{"compound": "RbKDy2S4", "space_group": "No. 12", "method": "PBE", "average nearest-neighbor distance at the 6-coordinate Dy site [angstrom]": 2.778}